Calculations on SnZnO₂ (space group Pmm2, orthorhombic) with PBE+D3(BJ) yield a calculated lowest direct band-gap energy E_dir of 1.328 eV.
When unstrained AgSbS2 (miargyrite, C2/c) is measured, the band gap is 1.7 eV. With DFT-PBE, we obtain for alpha-AgSbS₂ (space group C2/c, monoclinic) (uniaxially strained by +1.5% along [001], zero transverse strain) a calculated lowest direct band-gap energy E_dir of 1.495 eV.
Calculations on AgHF₂ (space group R-3m, rhombohedral) with DFT-PBEsol yield a calculated lowest direct band-gap energy E_dir of 1.407 eV.
With DFT-r2SCAN, we obtain for Ge9Si (space group I-4m2) (+2.4% biaxial strain in the (001) plane) a calculated lowest direct band-gap energy E_dir of 0.162 eV.
Calculations on Al₂ScIn₃N₆ (space group P31m, trigonal) (-2.4% strain applied along the [11-20] axis) with DFT-PBEsol yield a calculated lowest direct band-gap energy E_dir of 1.094 eV.
Calculations on Sn₂ZrSi₃O₁₂ (space group P1, triclinic) with HSE03 yield a calculated lowest direct band-gap energy E_dir of 3.901 eV.
With DFT-HSE06, we obtain for AuBr (space group I4₁/amd, tetragonal) a calculated lowest direct band-gap energy E_dir of 2.703 eV.
With revPBE, we obtain for CsGeCl₃ (space group R3m, rhombohedral) a calculated lowest direct band-gap energy E_dir of 1.175 eV.
Calculations on AgScO2 (space group I41/amd) with DFT (LDA) yield a calculated lowest direct band-gap energy E_dir of 1.952 eV.
With DFT-HSE06, we obtain for ordered Si₀.₅Ge₀.₅ (space group P2₁/m, monoclinic) ((001) in-plane biaxial strain of +1%) a calculated lowest direct band-gap energy E_dir of 1.255 eV.
Calculations on WHg₂O₄ (space group C2/c, monoclinic) with PBE0@PBE yield a calculated lowest direct band-gap energy E_dir of 3.474 eV.
Calculations on PbGe3SSe3 (space group R3m) with DFT-r2SCAN yield a calculated lowest direct band-gap energy E_dir of 0.568 eV.